Computed values

With DFT-PBEsol, we obtain for GaAl2PAs2(11-20) [P3m1] (5.9 Å thick layer) an average nearest-neighbor distance of 2.393 angstrom, a film thickness measured between the outermost atomic centers of 4.504 angstrom and a shortest interatomic distance d_min of 2.321 angstrom.

Calculations on wurtzite indium monoarsenide(10-10) (7.4 Å thick layer) with DFT-PBEsol yield an average nearest-neighbor distance of 2.593 angstrom, a film thickness measured between the outermost atomic centers of 5.593 angstrom and a shortest interatomic distance d_min of 2.557 angstrom.

Calculations on a neutral missing Cd atom in MgCd2O3 [P-3m1] (24-site supercell) with revTPSS yield a computed widest band gap in the vicinity of the Fermi level of 0.647 eV and a computed E_LUMO − E_HOMO of 0.000 eV.

Calculations on Sb4S3Te3(010) [C2/m] (6.1 Å thick layer) with PET-MAD-S 1.6 (machine-learned potential) yield a surface energy γ of 0.4 J/m^2.